Simulation summary

Within r2SCAN, Mg2Pd2Al3 [C2/m, no. 12] is found to have a spectral width of the hyperbolic regime of 0.00 eV and a ⟨ε2^inter⟩ (800–2500 nm) of 32.

Within r2SCAN, ZnGaAl4 [Cmcm] is found to have a spectral width of the hyperbolic regime of 0.00 eV and a ⟨ε2^inter⟩ (800–2500 nm) of 97.

Within r2SCAN, Sc2Au8Al [Immm, no. 71] is found to have a spectral width of the hyperbolic regime of 0.00 eV and a ⟨ε2^inter⟩ (800–2500 nm) of 38.

Cu9Ga2Ge [P4/mmm] was studied in r2SCAN, where its spectral width of the hyperbolic regime equals 0.00 eV and its ⟨ε2^inter⟩ (800–2500 nm) equals 25.

CaFeCuC [P4/nmm, no. 129] was studied in r2SCAN, where its spectral width of the hyperbolic regime equals 0.00 eV and its ⟨ε2^inter⟩ (800–2500 nm) equals 39.

Within r2SCAN, Pd2Zn3Al2 [C2/m, no. 12] is found to have a spectral width of the hyperbolic regime of 0.00 eV and a ⟨ε2^inter⟩ (800–2500 nm) of 31.

La3AuAl3 [C2/m] was studied in r2SCAN, where its spectral width of the hyperbolic regime equals 0.00 eV and its ⟨ε2^inter⟩ (800–2500 nm) equals 35.

Within r2SCAN, HoNi4P2 [P4_2/mnm, no. 136] is found to have a spectral width of the hyperbolic regime of 0.00 eV and a ⟨ε2^inter⟩ (800–2500 nm) of 40.